Calculated properties

formula & functional & remark & defect formation energy [eV] \\
\hline
HfO₂:Ti,Sr with a 3-fold V_O beside both dopants (Δμ(O) = −4.5 eV) & HSE06 & Fermi level 2 eV below the conduction edge & 2.20 \\